[rev-vdW-DF2//r2SCAN+rVV10] Mo (110), bare, reaction [C5H7O2]* + Mo(MeCp)(CO)2(NO) → [C5H7O2]Mo(MeCp)(CO)(NO)* + CO (Mo(MeCp)(CO)2(NO) = dicarbonyl(methylcyclopentadienyl)(nitrosyl)molybdenum) at a full inhibitor layer of acetylacetone (enol) (bound by Hacac → C5H7O2* + ½ H2; 3.3 per nm²), 1.54 nm² cell (remark: not checked against measurements): energy change of reaction from isolated reactants to adsorbed products = 1.76 eV, reaction energy between isolated reactants and isolated products = 1.77 eV
[optB88-vdW//rev-vdW-DF2] elementary step CH2CHCHCH* + O* → CHCHCHCH* + OH* on Ru(0001) (remark: not checked against measurements): reaction energy for separately adsorbed reactants and products = 0.41 eV